Relaxed structures from a DFT study of Cr at the coincidence interface of Mo(110) with Ta-terminated WC-type TaN(0001)

They can include metastable forms and reference structures, such as a clean host or a free molecule. Learned potentials proposed many of the starting structures, and made any amorphous part.

A periodic cell (CrMo89N42Ta56, net moment 1.1 μB), relaxed in r2SCAN with the first 43 atoms held:
188
Lattice="0 7.7175 0 -13.6428 0 0 -0.8689 -1.413 24.5561" pbc="T T T"
Mo -1.758 2.197 0.004
N -2.921 0.584 20.647
N -0.978 2.755 20.648
N -3.889 3.339 20.65
N -1.952 5.534 20.647
N -7.773 -1.166 20.66
N -10.701 -0.664 20.681
N -13.643 -0.034 20.654
N -5.828 1.098 20.654
N -8.746 1.564 20.668
N -11.68 2.104 20.679
N -6.8 3.826 20.656
N -9.723 4.302 20.677
N -12.662 4.89 20.669
N -4.857 6.083 20.653
Ta -3.247 -0.994 22.13
Ta -6.16 -0.54 22.134
Ta -9.056 -0.163 22.14
Ta -11.999 0.39 22.127
Ta -1.297 1.133 22.113
Ta -4.219 1.757 22.135
Ta -7.124 2.152 22.134
Ta -10.029 2.562 22.143
Ta -12.984 3.204 22.12
Ta -2.275 3.939 22.121
Ta -5.192 4.478 22.135
Ta -8.088 4.849 22.136
Ta -11.01 5.319 22.138
Ta -13.963 6.031 22.116
Mo -5.319 0.777 24.472
Mo -13.533 0.854 24.507
Mo -8.064 0.914 24.455
Mo -10.793 0.975 24.521
Mo -3.522 3.332 24.538
Mo -14.448 3.413 24.513
Mo -6.231 3.389 24.458
Mo -11.696 3.512 24.545
Mo -8.98 3.528 24.464
Mo -4.416 5.9 24.501
Mo -12.614 6.034 24.532
Mo -7.147 6.01 24.453
Mo -1.721 5.962 24.546
Mo -9.89 6.125 24.488
Mo -8.102 1.013 2.149
Mo -5.386 0.984 2.14
Mo -6.292 3.568 2.135
Mo -7.196 6.151 2.139
Mo -13.563 0.988 2.219
Mo -10.835 1.017 2.186
Mo -2.659 0.968 2.182
Mo -3.572 3.543 2.17
Mo -0.828 3.549 2.205
Mo -11.748 3.583 2.205
Mo -9.008 3.589 2.162
Mo -12.657 6.145 2.219
Mo -4.48 6.121 2.153
Mo -1.742 6.115 2.192
Mo -9.92 6.164 2.173
Mo -12.652 2.285 4.414
Mo -9.919 2.291 4.409
Mo -7.203 2.287 4.391
Mo -4.484 2.275 4.389
Mo -1.754 2.279 4.41
Mo -2.665 4.847 4.403
Mo -13.569 4.857 4.416
Mo -10.826 4.861 4.413
Mo -8.108 4.863 4.394
Mo -5.392 4.852 4.387
Mo -11.738 7.431 4.414
Mo -9.012 7.437 4.402
Mo -6.299 7.429 4.387
Mo -3.575 7.418 4.396
Mo -0.841 7.428 4.414
Mo -13.566 1.001 6.637
Mo -10.832 1.01 6.65
Mo -5.39 0.993 6.643
Mo -2.668 0.998 6.627
Mo -11.74 3.579 6.644
Mo -6.297 3.567 6.646
Mo -3.579 3.567 6.629
Mo -0.838 3.571 6.633
Mo -12.65 6.147 6.638
Mo -4.484 6.137 6.634
Mo -1.755 6.144 6.63
Mo -8.108 1.001 6.653
Mo -9.015 3.578 6.654
Mo -7.198 6.141 6.655
Mo -9.923 6.154 6.653
Mo -0.845 -0.28 8.823
Mo -1.764 2.288 8.839
Mo -2.659 4.835 8.846
Mo -13.578 4.875 8.837
Mo -11.744 -0.259 8.87
Mo -9.011 -0.271 8.9
Mo -6.293 -0.306 8.888
Mo -3.566 -0.312 8.856
Mo -12.665 2.311 8.857
Mo -9.918 2.308 8.892
Mo -7.197 2.279 8.9
Mo -4.48 2.26 8.861
Mo -5.377 4.826 8.883
Mo -10.827 4.883 8.881
Mo -8.104 4.863 8.903
Mo -2.68 0.979 11.047
Cr -3.608 3.494 11.007
Mo -12.656 6.217 11.043
Mo -5.352 0.903 11.1
Mo -13.58 1.022 11.066
Mo -8.095 1.011 11.134
Mo -10.843 1.122 11.095
Mo -6.258 3.49 11.118
Mo -9.011 3.633 11.131
Mo -0.861 3.568 11.083
Mo -11.747 3.683 11.062
Mo -4.46 6.023 11.071
Mo -7.175 6.107 11.13
Mo -1.776 6.108 11.072
Mo -9.93 6.245 11.121
Ta -10.024 2.583 13.45
Ta -2.285 3.895 13.439
Ta -5.187 4.501 13.443
Ta -11.001 5.313 13.447
Ta -6.163 -0.499 13.458
Ta -9.055 -0.13 13.455
Ta -11.984 0.358 13.453
Ta -1.289 1.079 13.476
Ta -4.219 1.762 13.453
Ta -7.128 2.197 13.456
Ta -12.976 3.153 13.463
Ta -8.089 4.888 13.458
Ta -13.964 5.97 13.467
Ta -3.254 6.711 13.467
N -10.695 -0.665 14.913
N -13.633 -0.066 14.923
N -2.924 0.576 14.943
N -5.827 1.112 14.937
N -8.744 1.578 14.931
N -11.674 2.091 14.907
N -0.977 2.731 14.927
N -3.893 3.338 14.937
N -6.798 3.842 14.936
N -9.718 4.311 14.922
N -12.654 4.863 14.909
N -1.954 5.511 14.929
N -4.86 6.088 14.937
N -7.77 6.568 14.936
Ta -12.007 0.474 16.346
Ta -10.057 2.678 16.348
Ta -12.982 3.243 16.346
Ta -2.266 3.846 16.345
Ta -5.188 4.405 16.349
Ta -11.032 5.431 16.346
Ta -13.957 6.016 16.347
Ta -6.16 -0.568 16.353
Ta -9.082 -0.067 16.351
Ta -1.29 1.075 16.351
Ta -4.214 1.654 16.351
Ta -7.134 2.173 16.352
Ta -8.107 4.911 16.352
Ta -3.24 6.611 16.352
N -10.706 -0.625 17.795
N -13.631 -0.044 17.79
N -2.914 0.546 17.793
N -5.833 1.084 17.796
N -8.757 1.592 17.797
N -11.681 2.136 17.793
N -0.964 2.73 17.79
N -3.887 3.305 17.792
N -6.807 3.826 17.796
N -9.732 4.339 17.796
N -12.656 4.903 17.791
N -1.939 5.497 17.79
N -4.861 6.055 17.794
N -7.781 6.567 17.797
Ta -3.241 -1.102 19.235
Ta -6.161 -0.573 19.239
Ta -9.084 -0.071 19.243
Ta -12.008 0.481 19.239
Ta -1.291 1.084 19.232
Ta -4.214 1.654 19.237
Ta -7.134 2.166 19.24
Ta -10.059 2.677 19.244
Ta -12.982 3.253 19.237
Ta -2.266 3.853 19.232
Ta -5.188 4.402 19.237
Ta -8.109 4.904 19.241
Ta -11.034 5.434 19.243
Ta -13.958 6.028 19.234

A periodic cell (CrMo89N42Ta56, net moment 1.3 μB), relaxed in r2SCAN with the first 43 atoms held:
188
Lattice="0 7.7175 0 -13.6428 0 0 -0.8689 -1.413 24.5561" pbc="T T T"
Mo -1.758 2.197 0.004
N -2.921 0.584 20.647
N -0.978 2.755 20.648
N -3.889 3.339 20.65
N -1.952 5.534 20.647
N -7.773 -1.166 20.66
N -10.701 -0.664 20.681
N -13.643 -0.034 20.654
N -5.828 1.098 20.654
N -8.746 1.564 20.668
N -11.68 2.104 20.679
N -6.8 3.826 20.656
N -9.723 4.302 20.677
N -12.662 4.89 20.669
N -4.857 6.083 20.653
Ta -3.247 -0.994 22.13
Ta -6.16 -0.54 22.134
Ta -9.056 -0.163 22.14
Ta -11.999 0.39 22.127
Ta -1.297 1.133 22.113
Ta -4.219 1.757 22.135
Ta -7.124 2.152 22.134
Ta -10.029 2.562 22.143
Ta -12.984 3.204 22.12
Ta -2.275 3.939 22.121
Ta -5.192 4.478 22.135
Ta -8.088 4.849 22.136
Ta -11.01 5.319 22.138
Ta -13.963 6.031 22.116
Mo -5.319 0.777 24.472
Mo -13.533 0.854 24.507
Mo -8.064 0.914 24.455
Mo -10.793 0.975 24.521
Mo -3.522 3.332 24.538
Mo -14.448 3.413 24.513
Mo -6.231 3.389 24.458
Mo -11.696 3.512 24.545
Mo -8.98 3.528 24.464
Mo -4.416 5.9 24.501
Mo -12.614 6.034 24.532
Mo -7.147 6.01 24.453
Mo -1.721 5.962 24.546
Mo -9.89 6.125 24.488
Mo -8.102 1.012 2.149
Mo -5.386 0.984 2.14
Mo -6.291 3.566 2.135
Mo -7.197 6.15 2.14
Mo -13.561 0.986 2.218
Mo -10.834 1.016 2.186
Mo -2.658 0.967 2.182
Mo -3.572 3.542 2.169
Mo -0.827 3.547 2.206
Mo -11.748 3.582 2.203
Mo -9.009 3.588 2.162
Mo -12.656 6.143 2.219
Mo -4.48 6.121 2.154
Mo -1.741 6.113 2.191
Mo -9.92 6.163 2.173
Mo -12.649 2.282 4.416
Mo -9.919 2.292 4.408
Mo -7.204 2.287 4.39
Mo -4.482 2.273 4.388
Mo -1.752 2.276 4.408
Mo -2.662 4.843 4.402
Mo -13.566 4.854 4.415
Mo -10.825 4.86 4.413
Mo -8.107 4.862 4.393
Mo -5.392 4.851 4.387
Mo -11.735 7.43 4.414
Mo -9.013 7.437 4.404
Mo -6.299 7.428 4.388
Mo -3.573 7.415 4.392
Mo -0.839 7.425 4.413
Mo -13.559 0.996 6.632
Mo -5.39 0.987 6.638
Mo -2.66 0.992 6.629
Mo -11.739 3.576 6.646
Mo -6.298 3.563 6.644
Mo -3.574 3.564 6.626
Mo -0.83 3.568 6.631
Mo -12.645 6.145 6.639
Mo -7.204 6.141 6.65
Mo -4.483 6.133 6.63
Mo -1.749 6.14 6.63
Mo -10.831 1.005 6.654
Mo -8.111 1.001 6.653
Mo -9.021 3.577 6.66
Mo -9.923 6.15 6.654
Mo -3.561 -0.318 8.849
Mo -0.817 -0.299 8.836
Mo -1.738 2.268 8.822
Mo -2.648 4.831 8.836
Mo -13.569 4.875 8.842
Mo -11.741 -0.257 8.865
Mo -9.017 -0.271 8.903
Mo -6.296 -0.306 8.883
Mo -12.66 2.309 8.86
Mo -9.922 2.311 8.898
Mo -7.202 2.277 8.898
Mo -4.48 2.254 8.855
Mo -5.39 4.833 8.868
Mo -10.843 4.895 8.897
Mo -8.108 4.861 8.902
Mo -2.664 0.941 11.034
Mo -3.571 3.474 11.028
Cr -12.627 6.203 11.023
Mo -5.365 0.886 11.096
Mo -13.565 0.994 11.073
Mo -8.101 1.01 11.136
Mo -10.858 1.111 11.095
Mo -6.272 3.49 11.121
Mo -9.026 3.631 11.132
Mo -0.826 3.574 11.084
Mo -11.76 3.694 11.077
Mo -4.467 6.029 11.061
Mo -7.188 6.103 11.13
Mo -1.752 6.116 11.07
Mo -9.94 6.247 11.117
Ta -11.013 5.315 13.435
Ta -13.945 5.978 13.436
Ta -6.167 -0.501 13.457
Ta -9.061 -0.131 13.453
Ta -11.989 0.355 13.45
Ta -1.296 1.083 13.474
Ta -4.224 1.766 13.457
Ta -7.133 2.195 13.458
Ta -10.032 2.577 13.451
Ta -12.985 3.151 13.472
Ta -2.273 3.909 13.471
Ta -5.195 4.506 13.454
Ta -8.099 4.885 13.457
Ta -3.25 6.711 13.463
N -10.697 -0.664 14.911
N -13.638 -0.061 14.919
N -2.925 0.576 14.942
N -5.83 1.111 14.939
N -8.747 1.578 14.931
N -11.675 2.089 14.909
N -0.976 2.735 14.938
N -3.893 3.341 14.941
N -6.802 3.842 14.938
N -9.724 4.312 14.919
N -12.657 4.864 14.908
N -1.943 5.523 14.932
N -4.86 6.09 14.939
N -7.774 6.567 14.935
Ta -9.084 -0.067 16.349
Ta -12.008 0.475 16.344
Ta -10.058 2.679 16.348
Ta -12.982 3.245 16.348
Ta -11.034 5.432 16.342
Ta -13.957 6.019 16.341
Ta -6.162 -0.567 16.353
Ta -1.291 1.077 16.351
Ta -4.215 1.655 16.353
Ta -7.135 2.173 16.353
Ta -2.266 3.849 16.352
Ta -5.189 4.406 16.353
Ta -8.11 4.911 16.351
Ta -3.24 6.614 16.352
N -10.707 -0.625 17.793
N -13.632 -0.044 17.789
N -2.914 0.547 17.793
N -5.835 1.084 17.796
N -8.758 1.592 17.797
N -11.681 2.136 17.793
N -0.964 2.73 17.793
N -3.888 3.305 17.795
N -6.808 3.826 17.797
N -9.733 4.34 17.795
N -12.657 4.905 17.79
N -1.938 5.5 17.791
N -4.861 6.057 17.795
N -7.783 6.567 17.797
Ta -3.241 -1.101 19.235
Ta -6.161 -0.572 19.239
Ta -9.084 -0.071 19.242
Ta -12.008 0.482 19.239
Ta -1.291 1.084 19.233
Ta -4.215 1.654 19.237
Ta -7.135 2.166 19.24
Ta -10.059 2.677 19.244
Ta -12.982 3.254 19.237
Ta -2.266 3.854 19.234
Ta -5.188 4.403 19.238
Ta -8.11 4.905 19.241
Ta -11.034 5.434 19.242
Ta -13.958 6.028 19.233

A periodic cell (CrMo89N42Ta56, net moment 1.3 μB), relaxed in r2SCAN with the first 43 atoms held:
188
Lattice="0 7.7175 0 -13.6428 0 0 -0.8689 -1.413 24.5561" pbc="T T T"
Mo -1.758 2.197 0.004
N -2.921 0.584 20.647
N -0.978 2.755 20.648
N -3.889 3.339 20.65
N -1.952 5.534 20.647
N -7.773 -1.166 20.66
N -10.701 -0.664 20.681
N -13.643 -0.034 20.654
N -5.828 1.098 20.654
N -8.746 1.564 20.668
N -11.68 2.104 20.679
N -6.8 3.826 20.656
N -9.723 4.302 20.677
N -12.662 4.89 20.669
N -4.857 6.083 20.653
Ta -3.247 -0.994 22.13
Ta -6.16 -0.54 22.134
Ta -9.056 -0.163 22.14
Ta -11.999 0.39 22.127
Ta -1.297 1.133 22.113
Ta -4.219 1.757 22.135
Ta -7.124 2.152 22.134
Ta -10.029 2.562 22.143
Ta -12.984 3.204 22.12
Ta -2.275 3.939 22.121
Ta -5.192 4.478 22.135
Ta -8.088 4.849 22.136
Ta -11.01 5.319 22.138
Ta -13.963 6.031 22.116
Mo -5.319 0.777 24.472
Mo -13.533 0.854 24.507
Mo -8.064 0.914 24.455
Mo -10.793 0.975 24.521
Mo -3.522 3.332 24.538
Mo -14.448 3.413 24.513
Mo -6.231 3.389 24.458
Mo -11.696 3.512 24.545
Mo -8.98 3.528 24.464
Mo -4.416 5.9 24.501
Mo -12.614 6.034 24.532
Mo -7.147 6.01 24.453
Mo -1.721 5.962 24.546
Mo -9.89 6.125 24.488
Mo -8.1 1.005 2.149
Mo -5.384 0.975 2.14
Mo -6.29 3.559 2.136
Mo -7.194 6.143 2.139
Mo -13.56 0.977 2.219
Mo -10.833 1.008 2.184
Mo -2.657 0.959 2.181
Mo -3.57 3.534 2.171
Mo -0.825 3.538 2.204
Mo -11.746 3.573 2.203
Mo -9.006 3.581 2.161
Mo -12.654 6.135 2.218
Mo -4.479 6.113 2.154
Mo -1.74 6.105 2.191
Mo -9.917 6.154 2.173
Mo -12.646 2.266 4.415
Mo -9.915 2.275 4.406
Mo -7.198 2.271 4.387
Mo -4.479 2.259 4.389
Mo -1.748 2.26 4.411
Mo -13.563 4.838 4.414
Mo -10.821 4.844 4.411
Mo -8.104 4.847 4.396
Mo -5.388 4.837 4.388
Mo -2.659 4.828 4.401
Mo -11.731 7.412 4.415
Mo -9.009 7.422 4.401
Mo -6.295 7.414 4.387
Mo -3.568 7.399 4.394
Mo -0.836 7.409 4.412
Mo -13.552 0.972 6.632
Mo -10.824 0.981 6.65
Mo -5.385 0.965 6.639
Mo -2.658 0.97 6.627
Mo -6.293 3.541 6.646
Mo -3.568 3.539 6.628
Mo -0.827 3.545 6.632
Mo -11.73 3.551 6.643
Mo -12.642 6.119 6.633
Mo -7.199 6.119 6.649
Mo -4.477 6.108 6.633
Mo -1.741 6.114 6.633
Mo -8.109 0.978 6.656
Mo -9.009 3.551 6.651
Mo -9.917 6.125 6.655
Mo -3.559 -0.348 8.85
Mo -0.822 -0.327 8.821
Mo -1.73 2.236 8.828
Mo -13.542 4.822 8.848
Mo -2.639 4.8 8.843
Mo -11.737 -0.295 8.87
Mo -9.005 -0.298 8.901
Mo -6.289 -0.332 8.887
Mo -4.474 2.228 8.859
Mo -12.649 2.274 8.855
Mo -9.925 2.286 8.902
Mo -7.195 2.251 8.897
Mo -8.102 4.835 8.903
Mo -5.383 4.806 8.871
Mo -10.82 4.854 8.87
Mo -2.658 0.893 11.027
Mo -3.562 3.438 11.036
Cr -11.7 3.605 11.027
Mo -5.357 0.861 11.104
Mo -13.545 0.976 11.074
Mo -8.102 0.986 11.132
Mo -10.841 1.084 11.093
Mo -6.267 3.464 11.122
Mo -0.825 3.516 11.087
Mo -9.02 3.608 11.124
Mo -4.458 5.994 11.069
Mo -12.638 6.12 11.062
Mo -7.179 6.083 11.132
Mo -1.741 6.074 11.06
Mo -9.94 6.198 11.111
Ta -10.045 2.588 13.437
Ta -12.973 3.202 13.434
Ta -11.017 5.326 13.445
Ta -6.174 -0.506 13.457
Ta -9.069 -0.137 13.452
Ta -12.007 0.386 13.464
Ta -1.304 1.126 13.473
Ta -4.229 1.776 13.455
Ta -7.14 2.185 13.457
Ta -2.281 3.935 13.47
Ta -5.203 4.506 13.455
Ta -8.102 4.881 13.454
Ta -13.973 6.017 13.477
Ta -3.259 6.727 13.462
N -10.705 -0.656 14.91
N -13.646 -0.035 14.932
N -2.928 0.591 14.94
N -5.835 1.114 14.937
N -8.756 1.582 14.924
N -11.687 2.108 14.904
N -0.973 2.757 14.93
N -3.895 3.349 14.941
N -6.807 3.842 14.936
N -9.729 4.317 14.915
N -12.665 4.889 14.914
N -1.958 5.535 14.944
N -4.865 6.096 14.94
N -7.78 6.569 14.933
Ta -9.089 -0.061 16.348
Ta -12.012 0.488 16.347
Ta -10.064 2.686 16.343
Ta -12.986 3.258 16.341
Ta -8.114 4.915 16.35
Ta -11.038 5.441 16.344
Ta -6.167 -0.563 16.352
Ta -1.295 1.091 16.352
Ta -4.22 1.663 16.352
Ta -7.141 2.177 16.351
Ta -2.269 3.859 16.353
Ta -5.193 4.411 16.352
Ta -13.962 6.033 16.352
Ta -3.246 6.624 16.354
N -10.71 -0.618 17.794
N -13.635 -0.034 17.793
N -2.917 0.554 17.794
N -5.838 1.088 17.795
N -8.761 1.596 17.795
N -11.685 2.145 17.792
N -0.965 2.739 17.792
N -3.891 3.31 17.795
N -6.812 3.829 17.796
N -9.736 4.344 17.794
N -12.66 4.911 17.792
N -1.942 5.507 17.794
N -4.865 6.061 17.795
N -7.786 6.57 17.796
Ta -3.243 -1.098 19.236
Ta -6.163 -0.57 19.239
Ta -9.086 -0.069 19.242
Ta -12.009 0.486 19.239
Ta -1.293 1.088 19.233
Ta -4.217 1.657 19.237
Ta -7.137 2.168 19.239
Ta -10.061 2.68 19.243
Ta -12.984 3.258 19.236
Ta -2.268 3.857 19.234
Ta -5.19 4.405 19.238
Ta -8.111 4.907 19.24
Ta -11.035 5.437 19.242
Ta -13.96 6.032 19.236

A periodic cell (CrMo89N42Ta56), relaxed in r2SCAN with the first 43 atoms held:
188
Lattice="0 7.7175 0 -13.6428 0 0 -0.8689 -1.413 24.5561" pbc="T T T"
Mo -1.758 2.197 0.004
N -2.921 0.584 20.647
N -0.978 2.755 20.648
N -3.889 3.339 20.65
N -1.952 5.534 20.647
N -7.773 -1.166 20.66
N -10.701 -0.664 20.681
N -13.643 -0.034 20.654
N -5.828 1.098 20.654
N -8.746 1.564 20.668
N -11.68 2.104 20.679
N -6.8 3.826 20.656
N -9.723 4.302 20.677
N -12.662 4.89 20.669
N -4.857 6.083 20.653
Ta -3.247 -0.994 22.13
Ta -6.16 -0.54 22.134
Ta -9.056 -0.163 22.14
Ta -11.999 0.39 22.127
Ta -1.297 1.133 22.113
Ta -4.219 1.757 22.135
Ta -7.124 2.152 22.134
Ta -10.029 2.562 22.143
Ta -12.984 3.204 22.12
Ta -2.275 3.939 22.121
Ta -5.192 4.478 22.135
Ta -8.088 4.849 22.136
Ta -11.01 5.319 22.138
Ta -13.963 6.031 22.116
Mo -5.319 0.777 24.472
Mo -13.533 0.854 24.507
Mo -8.064 0.914 24.455
Mo -10.793 0.975 24.521
Mo -3.522 3.332 24.538
Mo -14.448 3.413 24.513
Mo -6.231 3.389 24.458
Mo -11.696 3.512 24.545
Mo -8.98 3.528 24.464
Mo -4.416 5.9 24.501
Mo -12.614 6.034 24.532
Mo -7.147 6.01 24.453
Mo -1.721 5.962 24.546
Mo -9.89 6.125 24.488
Mo -8.101 1.01 2.15
Mo -5.384 0.981 2.141
Mo -6.29 3.565 2.135
Mo -7.196 6.148 2.14
Mo -13.562 0.984 2.22
Mo -10.835 1.013 2.187
Mo -2.658 0.964 2.182
Mo -3.571 3.54 2.171
Mo -0.827 3.545 2.205
Mo -11.748 3.579 2.205
Mo -9.008 3.587 2.162
Mo -12.657 6.142 2.22
Mo -4.48 6.119 2.154
Mo -1.741 6.111 2.192
Mo -9.92 6.16 2.174
Mo -12.651 2.278 4.415
Mo -9.919 2.286 4.408
Mo -7.202 2.282 4.389
Mo -4.479 2.268 4.391
Mo -1.749 2.272 4.412
Mo -5.389 4.847 4.387
Mo -2.661 4.841 4.402
Mo -13.569 4.851 4.416
Mo -10.828 4.856 4.415
Mo -8.107 4.858 4.395
Mo -11.738 7.426 4.415
Mo -9.012 7.432 4.402
Mo -6.297 7.423 4.387
Mo -3.569 7.41 4.395
Mo -0.839 7.421 4.418
Mo -10.835 0.999 6.649
Mo -5.385 0.98 6.64
Mo -2.653 0.981 6.634
Mo -11.743 3.568 6.643
Mo -6.295 3.558 6.644
Mo -3.568 3.559 6.626
Mo -0.833 3.562 6.632
Mo -12.658 6.145 6.646
Mo -7.201 6.134 6.648
Mo -4.476 6.127 6.631
Mo -1.74 6.148 6.647
Mo -13.57 0.976 6.652
Mo -8.109 0.993 6.651
Mo -9.015 3.568 6.652
Mo -9.925 6.146 6.654
Mo -3.536 -0.326 8.843
Cr -0.837 -0.295 8.796
Mo -1.73 2.24 8.815
Mo -12.671 2.286 8.846
Mo -2.638 4.837 8.832
Mo -13.583 4.884 8.825
Mo -11.769 -0.27 8.863
Mo -9.012 -0.281 8.896
Mo -6.291 -0.313 8.881
Mo -4.47 2.248 8.851
Mo -9.922 2.294 8.887
Mo -7.197 2.269 8.895
Mo -5.383 4.827 8.866
Mo -10.834 4.873 8.873
Mo -8.105 4.853 8.9
Mo -2.653 0.912 11.01
Mo -13.582 0.992 11.043
Mo -3.563 3.463 11.027
Mo -1.741 6.115 11.043
Mo -12.666 6.208 11.024
Mo -5.354 0.877 11.094
Mo -8.097 1.003 11.13
Mo -10.847 1.11 11.085
Mo -6.265 3.481 11.118
Mo -0.842 3.547 11.077
Mo -9.017 3.624 11.127
Mo -11.751 3.669 11.054
Mo -4.459 6.016 11.057
Mo -7.18 6.099 11.127
Mo -9.938 6.238 11.112
Ta -11.994 0.364 13.447
Ta -10.031 2.581 13.447
Ta -11.008 5.315 13.444
Ta -6.167 -0.503 13.454
Ta -9.062 -0.132 13.451
Ta -1.298 1.101 13.466
Ta -4.223 1.772 13.452
Ta -7.132 2.191 13.456
Ta -12.981 3.163 13.464
Ta -2.276 3.918 13.471
Ta -5.197 4.507 13.453
Ta -8.097 4.885 13.455
Ta -13.966 5.985 13.464
Ta -3.251 6.718 13.457
N -10.7 -0.662 14.909
N -13.64 -0.054 14.92
N -2.926 0.582 14.938
N -5.83 1.113 14.936
N -8.747 1.579 14.928
N -11.677 2.095 14.905
N -0.977 2.741 14.935
N -3.894 3.344 14.94
N -6.802 3.842 14.936
N -9.723 4.312 14.919
N -12.658 4.871 14.909
N -1.953 5.527 14.938
N -4.861 6.093 14.937
N -7.774 6.569 14.933
Ta -9.085 -0.065 16.348
Ta -12.009 0.478 16.343
Ta -1.292 1.081 16.349
Ta -10.059 2.681 16.346
Ta -12.983 3.249 16.346
Ta -11.034 5.434 16.344
Ta -13.958 6.024 16.347
Ta -6.163 -0.565 16.351
Ta -4.216 1.658 16.351
Ta -7.136 2.174 16.351
Ta -2.267 3.853 16.352
Ta -5.19 4.408 16.352
Ta -8.11 4.912 16.35
Ta -3.242 6.618 16.351
N -10.708 -0.623 17.793
N -13.633 -0.04 17.79
N -2.915 0.549 17.792
N -5.835 1.086 17.795
N -8.758 1.593 17.796
N -11.682 2.138 17.792
N -0.965 2.732 17.791
N -3.889 3.307 17.794
N -6.809 3.827 17.796
N -9.733 4.341 17.795
N -12.657 4.906 17.791
N -1.94 5.503 17.792
N -4.862 6.058 17.794
N -7.783 6.568 17.796
Ta -3.241 -1.1 19.235
Ta -6.162 -0.572 19.238
Ta -9.085 -0.07 19.242
Ta -12.008 0.483 19.239
Ta -1.292 1.085 19.232
Ta -4.215 1.655 19.237
Ta -7.135 2.167 19.239
Ta -10.059 2.678 19.243
Ta -12.983 3.255 19.237
Ta -2.267 3.855 19.234
Ta -5.189 4.404 19.238
Ta -8.11 4.905 19.241
Ta -11.034 5.435 19.242
Ta -13.959 6.03 19.234
